DFT results

According to r2SCAN + harmonic transition-state theory, dangling bond on a silicon atom with two Si and one O nearest neighbors, in the vicinity of the interface of the Si(001)/SiO2/HfO2 stack (0.6 Å into the Si from interface 1, the upper (001) face of Si against SiO2, total charge 0, reaction: Si• + H2 → Si-H + H) (remark: one path at one site in one model; the released atom ends up bonded, not free; only H's modes are counted; no tunnelling; the same calculation in HSE06 missed its lab check) has a forward kinetic isotope effect, k_H/k_D, at 125 °C of 5.2, a forward kinetic isotope effect, k_H/k_D, at 400 °C of 3.0, a KIE (k_H/k_D) of the reverse reaction at 125 °C of 3.6 and a KIE (k_H/k_D) of the reverse reaction at 400 °C of 2.2.